Calculated properties

EAM (force field) gives CoAgCu3 (space group R3m) an isotropic shear modulus μ (Hill approximation) of 32.10 GPa, a polycrystalline Young's modulus (Hill) of 88.83 GPa, an elastic stiffness coefficient c11 of 175.8 GPa, an elastic stiffness coefficient c12 of 99.56 GPa, an elastic stiffness coefficient c13 of 92.49 GPa and an elastic stiffness coefficient c33 of 228.7 GPa.
LDA predicts that SnSb2Te4 (space group R-3m) (-1.2% biaxial strain in the (0001) plane) has a lowest zone-centre optic mode frequency (negative when imaginary) of 38.47 1/cm.